Tl4SrBaO4 in P2/m, no. 10 was studied in LDA (remark: doubtful: it includes the strain energy of another functional's geometry), where its formation enthalpy equals -1.60 eV atom⁻¹.